Computed values

Calculations on a Mo substitutional on vanadium in alpha-Sr₂VO₄ (I4/mmm, no. 139) (1 in 5) with r2SCAN yield a substitution energy of 1.7 eV.

Calculations on a Nb substitutional on Ta in copper(II) tantalate (CuTa₂O₆) (Imm2, no. 44) (1 in 8) with MACE-MPA-0 (machine-learned potential) yield a substitution energy of 1.1 eV.

With HSE06, we obtain for Zr substituting for Fe in L12 FePt3 (Pm-3m) (1 in 8) (remark: not the ground state; doubtful: it includes the strain energy of another functional's geometry) a substitution energy of -3.0 eV.

Calculations on Zn substituting for Ga (site 3 of 3) in ScRh6Ga5 (C2/m) (1 in 15) with r²SCAN+SOC (remark: doubtful: it includes the strain energy of another functional's geometry) yield a substitution energy of 0.0 eV.

Calculations on Nb substituting for Zr in Hf2ZrC2 (R-3m) (1 in 7) with PBEsol yield a substitution energy of 0.3 eV.

With rMS-RPBEl, we obtain for a Nb substitutional on In in Cu3Au-type Pt₃In (1 in 8) (remark: doubtful) a substitution energy of -2.2 eV.

Calculations on a F substitutional on C in copper(I) tetracyanoborate (CuBC₄N₄) (P4̄3m, no. 215) (1 in 16) with LDA (remark: doubtful: it includes the strain energy of another functional's geometry) yield a substitution energy of 1.6 eV.

With vdW-DF2, we obtain for a Se substitutional on Te in V₂Te (P4/nmm, no. 129) (1 in 8) a substitution energy of -0.9 eV.

With PET-OMat-S (machine-learned potential), we obtain for a Sn substitutional on Pb (site 2 of 4) in Pb₈STe₇ (P1̄, no. 2) (1 in 16) a substitution energy of 0.2 eV.

With LDA, we obtain for a Pb substitutional on Ta in TiTaV₂Ge₂ (P4mm, no. 99) (1 in 4) (remark: doubtful: it includes the strain energy of another functional's geometry) a substitution energy of 4.0 eV.

With PBEsol, we obtain for an As substitutional on Se in MgAl₂Se₄ (I4̄, no. 82) (1 in 20) a substitution energy of 2.2 eV.

With PBEsol, we obtain for Ni substituting for Pt (site 1 of 3) in Sr2Pt4Ga3As (C222) (1 in 12) a substitution energy of 1.1 eV.